Task: estimate the CHGNet 0.3.0 (machine-learned potential) result for IrWO4 [I4_1md] (-0.8% uniaxial strain parallel to [100]).
Answer: strain-induced change in total energy 0.680 meV/atom and uniaxial normal stress (compression negative) -2.208 GPa

Task: estimate the PET-MAD-S 1.6 (machine-learned potential) result for Cd5MgSSe5 [P3m1].
Answer: B0 50 GPa

Task: estimate the MACE-MPA-0 (machine-learned potential) result for GaAl4PAs4 [R3m].
Answer: single-crystal elastic constant C44 32.10 GPa, ν (Hill average) 0.307, estimated Vickers hardness (empirical correlation) 5.533 GPa, polycrystalline longitudinal elastic wave velocity vl 5.972 km s⁻¹, aggregate shear-wave velocity VS 3.149 km s⁻¹ and Debye temperature ΘD from the average sound velocity 369.4 K

Q: What does PBEsol give for Fe3Pt2Pd [Imma] (ISPIN = 1)?
A: The atomic volume is 12 Å³/atom.

Q: What does PBEsol give for La2Pt4InCd3 [P-4m2]?
A: The formation enthalpy is -0.5 eV/atom.

Q: What does PBEsol give for AlMo [I4_1/amd]?
A: The DOS within ~0.4 eV of EF is 0.358 states/eV per atom and the relative energy E_rel (reference: C2/m structure) is -55.03 meV/atom.

Task: estimate the r2SCAN+rVV10 result for Hf4Pt3Pd [Pm].
Answer: DOS within ~0.2 eV of EF 0.452 states/eV per atom

Task: estimate the PET-OMat-S (machine-learned potential) result for TlCu2InCl6 [R-3] (uniaxial strain ∥ [11-20]: -2.25%, transverse dimensions constant).
Answer: strain-induced change in total energy 1.558 meV/atom and uniaxial normal stress (compression negative) -0.734 GPa

Q: What does PET-OMat-S (machine-learned potential) give for LuCo [Cmcm]?
A: The atomic volume is 19 Å³/atom.

Task: estimate the HISS result for C4H5BrN2O [P-1].
Answer: calculated smallest valence-to-conduction band gap at the same k-point 5.659 eV

Q: What does PBEsol give for NbV2Sn6 [C222]?
A: The DOS within ~0.2 eV of EF is 0.643 states/eV per atom, the spin polarization near the Fermi level is 28.85 % and the largest on-site spin moment is 0.589 μ_B.

Task: estimate the AM05 result for Sc6Zr3SO2 [C2/m] (shear strain of +6.75% between the [001] and [010] directions).
Answer: calculated E_gap 0.0 eV

Q: What does PBEsol give for Co2PtPd [P4/mmm] (+1% uniaxial strain parallel to [001])?
A: The DOS within ~0.2 eV of EF is 1.147 states/eV per atom, the spin polarization near the Fermi level is -69.51 %, the largest on-site spin moment is 1.890 μ_B, the orbital moment of the most magnetic element is 0.101 μ_B and the uniaxial normal stress (compression negative) is 2.153 GPa.

Task: estimate the BEEF-vdW result for Cu4ZnSn [C2/m] (remark: doubtful: it includes the strain energy of another functional's geometry).
Answer: formation enthalpy 0.0 eV/atom

Task: estimate the HSE06 result for ZnGeO3 [R32].
Answer: calculated smallest valence-to-conduction band gap at the same k-point 3.896 eV

Task: estimate the PBEsol result for ZnV2O6 [C2] (remark: doubtful: the cell's symmetry or starting geometry may have kept it from a lower structure).
Answer: shortest Zn–neighbor distance in the first coordination shell 1.908 Å and first-shell Zn bond distance (max.) 1.969 Å